Calculated properties

Cd4Zn4Se7Te in Pmm2, +3% shear strain between [001] and [100] by PBEsol -> mean electron mass 0.06 electron masses
RbCdInCl$_6$ in #149 by PBEsol -> mean electron mass 0.60 electron masses
Mg2Cd2HgTe5 in Cm by PBEsol -> mean electron mass 0.09 electron masses
carbon ditelluride in #136 by optB88-vdW -> mean electron mass 0.66 electron masses
Al6AsP5 in Cm, +2% uniaxial strain along [001], other dimensions held by PBEsol -> mean electron mass 0.32 electron masses
ZrTeSe$_4$ in #12 by r²SCAN+D3(BJ) -> mean electron mass 0.16 electron masses
Al$_4$BPAs$_4$ in #44 by r²SCAN -> mean electron mass 0.33 electron masses
IrAuS$_4$ in #10 by PBEsol -> mean electron mass 0.40 electron masses
CaPb$_2$S$_3$ in #164 by r²SCAN -> mean electron mass 0.26 electron masses
Sc3Y2Ga2N7 in R3m by PBEsol -> mean electron mass 0.33 electron masses
BaHfAsPO$_8$ in #8, (100) in-plane biaxial strain of +1.6% by r²SCAN (remark: doubtful) -> mean electron mass 0.71 electron masses
wolframite-type magnesium tungstate in #13, (001) in-plane biaxial strain of +0.5% by mTASK -> mean electron mass 2.57 electron masses
bromoform (CHBr3) in P63, at 4 GPa by LDA -> mean electron mass 0.72 electron masses
PbSnO3 in Pm-3m, on the lattice of PbTiO3 by r²SCAN -> mean electron mass 0.30 electron masses
RbAlSe$_2$O$_8$ in #164, under 8 GPa pressure by r²SCAN -> mean electron mass 0.51 electron masses
BePb$_3$S$_4$ in #121 by GLLB-SC -> mean electron mass 0.94 electron masses
ZrGeO4 in P4/nbm, +2% biaxial strain in the (001) plane by PBEsol -> mean electron mass 1.51 electron masses
NaGeBiTe3 in P3m1, -1% uniaxial strain along [0001] by rMGGAC -> mean electron mass 0.26 electron masses
C$_{10}$H$_4$F$_2$O$_2$Te in #62 by LDA -> mean electron mass 2.67 electron masses
CsBH2F2 in P-4m2, Pmm2 order with 67% unlike pairs by r²SCAN -> mean electron mass 0.85 electron masses
C$_6$H$_{10}$Cl$_4$N$_4$Pt in #2, under 2 GPa pressure by HISS -> mean electron mass 2.44 electron masses
LaCaPO in #166 by r²SCAN -> mean electron mass 1.89 electron masses
BaHfP$_2$O$_8$ in #164 by AM05 -> mean electron mass 0.67 electron masses
Ne in Im-3m by GLLB-SC -> mean electron mass 0.82 electron masses [measured: Ne (solid, Fm-3m): electron mass 0.5 m_e (from Wannier series of Xe impurity, impurity exciton spectra)]
AgHgPS$_2$O$_2$ in #5 by LAK (remark: doubtful: it relaxed to a cell whose proportions differ from the given one's by over 8%) -> mean electron mass 0.36 electron masses
Li$_2$HAsS$_4$ in #1 by GAM -> mean electron mass 1.12 electron masses
LiTaRhTl in #216 by EV93 -> mean electron mass 3.03 electron masses
Mg$_7$CdO$_8$ in #166 by PBEsol -> mean electron mass 0.60 electron masses
Ga$_2$AlP$_3$ in #8 by mBJ (remark: doubtful) -> mean electron mass 0.33 electron masses
ZnH$_{12}$TeO$_9$ in #146 by PBEsol -> mean electron mass 1.72 electron masses
Pb3Sc2O6 in I4/mmm by PBEsol -> mean electron mass 0.41 electron masses
MgTl2SiTeSe3 in Cm by HSE06 -> mean electron mass 0.31 electron masses